DFT results

* Ba2TiVO6 (space group P4/mmm, no. 123): WC (remark: doubtful: the smearing may have much effect on the result) total magnetic moment per atom 0.09 μB per atom